compound	symmetry	functional	relative energy E$_{rel}$ (reference: I4/m structure) [meV per atom]
Ba$_2$NbO$_6$Tl	#12	DFT-PBEsol	0.070